{"formula": "baddeleyite-type hafnium oxide", "case": "complex formed by a Nb atom occupying a Hf lattice site and an Al atom occupying a Hf lattice site (Nb(Hf)–Al(Hf)), charge -1, spin 1/2, about C1 symmetry, nucleus: O with 2 Hf at 2.04 to 2.11 Å and 1 Nb at 2.06 Å, 2.06 Å from the atom with the most spin", "xc": "PBEsol on HSE06 geometries", "a_iso(¹⁷O) [MHz]": 1.80, "A_dip(¹⁷O) (A∥ = A_iso + 2A_dip) [MHz]": -2.68, "e²qQ/h for ¹⁷O [MHz]": -1.29, "Voronoi spin population of the atom [electrons]": 0.028}
{"formula": "α-cristobalite SiO2(101) with 4.9 Si-CH3 per nm²", "case": "etch step (*O)3Si(CH3) + HF(g) + HF(g) → (*O)2SiF(CH3) + *OH + HF(g) (HF breaking the Si-O back bond, with a second HF as the proton's relay), 1.63 nm² cell", "xc": "HSE06-D3(BJ)//r²SCAN+rVV10 with a CCSD(T) cluster correction", "remark": "r2SCAN+rVV10 missed its lab check on barriers; a better way to the gas may need less; a higher saddle may lie on the way; the saddle covers only a later part of the step", "overall E_a (max. rise from any state to a later one, incl. desorption) [eV]": 1.42}
{"formula": "amorphous phase of In-Ga-Zn-O with 2:3:1 cation stoichiometry", "case": "O atom (bonded to 2 In and 1 Ga; 2.86 Å from the defect) at an O vacancy (charge 0; the missing O was bonded to 3 In; nearest metals In at 1.8 Å, In at 2.0 Å, In at 2.5 Å, Zn at 3.4 Å and Ga at 3.5 Å)", "xc": "HSE06 on r²SCAN geometries", "remark": "such values missed their lab check; a learned potential made the glass", "¹⁷O quadrupole coupling constant (C_Q) [MHz]": 6.52}
{"formula": "gas-phase dissociative ionization e⁻ + SiEt(OMe)3 → SiEt(OMe)2 + OCH3⁺ (rearranged) + 2 e⁻", "xc": "CCSD(T)//ωB97X-D3(BJ)", "remark": "not checked against measurements", "thermodynamic threshold (T = 0 K) [eV]": 12.47}
{"formula": "W (tungsten)", "sg": "Im-3m", "case": "Ti randomly substituted for W, 6.0 per 100 lattice sites", "xc": "GGA-PBEsol", "typical d_NN(Ti–Ti) [angstrom]": 3.21, "typical distance d(Ti–W) to the closest W atom [angstrom]": 2.72, "typical d_NN(W–W) [angstrom]": 2.71}
{"formula": "V2AlC (vanadium aluminum carbide)", "sg": "P63/mmc", "case": "Sn atom occupying a C lattice site (Sn(C))", "xc": "optB86b-vdW on r²SCAN geometries", "remark": "not checked against measurements", "heat of solution of tin (references: bulk Sn, diamond-phase carbon) [eV]": 8.61}
{"formula": "a-Al2O3 on a-InGaZn4O7", "case": "O vacancy with added F (charge +1; 1.0 Å into the amorphous InGaZn4O7 from the interface; nearest its centre are F at 0.0 Å, In at 2.1 Å and In at 2.1 Å) in a stack", "xc": "PBEsol on HSE06 geometries", "remark": "atoms' shifts narrowly missed their lab check; one small model of the interface; includes a wider rearrangement of the stack", "initial-state Zn 2p BE with the defect minus that without it, for one atom 2.7 Å from the defect center [eV]": 0.17, "initial-state Zn 2p BE with the defect minus that without it, for one atom 2.8 Å from the defect center [eV]": 0.73, "initial-state Al 2p BE with the defect minus that without it, for one atom 2.8 Å from the defect center [eV]": 0.05, "initial-state O 1s BE with the defect minus that without it, for one atom 3.1 Å from the defect center [eV]": 0.47, "initial-state contribution to the defect-induced O 1s binding-energy shift ΔE_B of an individual atom 3.4 Å from the defect center (algebraically lower of 2 distinct shifts at that distance) [eV]": 0.21, "initial-state O 1s BE shift due to the defect for the atom with the higher of 2 distinct values 3.4 Å from its center [eV]": 0.62}
{"formula": "diffusion of the pair of substitutional Cl and a vacancy on Ru sites along the Σ5 (310)[001] symmetric tilt grain boundary in CsCl-type RuAl", "xc": "r²SCAN", "remark": "not checked against measurements", "energy change on moving the defect from bulk RuAl to the boundary (negative if energetically favourable) [eV]": -2.46}
{"formula": "substitutional Al on an Hf site near the amorphous HfO2/amorphous Al2O3 interface", "case": "2.2 Å into the amorphous HfO2 from interface 2, at a site bonded to 6 O", "xc": "HISS", "remark": "one site in one model; a metastable level in HSE06; not converged with the cell's size; the same calculation in HSE06 missed its lab check", "defect level (0/-1) above E_V of a-HfO2 [eV]": 1.88}
{"formula": "decomposition of SiH4* to SiH3* + H* over silicon-terminated CoSi2(111) with preadsorbed cobalt (5.4 atoms/nm²)", "case": "1.12 nm² cell", "xc": "RPBE//rev-vdW-DF2", "remark": "an adsorbed state may be short-lived; it may split as it lands; no saddle was found on the path", "top of the proposed energy profile, referenced to the adsorbed reactant [eV]": 0.08}
{"formula": "ZrSi2 (zirconium disilicide)", "sg": "Cmcm", "case": "V_Si–Ar complex, the lowest of the inequivalent Si sites, Ar next to 12 Si and 4 Zr", "xc": "r²SCAN", "d_min(Ar-Si) [angstrom]": 2.85, "d_min(Ar-Zr) [angstrom]": 2.87, "off-centre distance of argon from the closest ideal silicon site (vacated) [angstrom]": 0.07}
{"formula": "the gas-phase ion-pair formation e⁻ + La(vinyl)3 → La(vinyl)2⁺ + C2H3⁻ + e⁻", "xc": "r²SCAN-D4//ωB97X-D3(BJ)", "remark": "not checked against measurements", "thermodynamic threshold (T = 0 K) [eV]": 7.43}